Simulation summary

Crystal & Space group & Theory & Remark & Enthalpy of mixing ΔH$_{mix}$ from the P4/mmm end members BaPbNb$_{2}$O$_{6}$ and BaPbZr$_{2}$O$_{6}$ [meV atom⁻¹] \\
\hline
Ba2Pb2Zr3NbO12 & I4mm & RPBE & doubtful: it includes the strain energy of another functional's geometry & 15.85 \\